First-principles data

Sr2Cu6As5 [I4/mmm], (101) surface, 4.1 Å film; r2SCAN+rVV10+SOC; work function 3.7 eV
YNi2Ga [P63/mmc], (11-20) surface, 10.2 Å film; GAM; work function 3.8 eV
Au₃Ag₆In₂(100) surface [C2/m], 8.7 Å film; HSE12s; work function 4.2 eV
RhAl₂(101̄0) surface [P6̄2m], 12.3 Å film; r²SCAN; work function 4.6 eV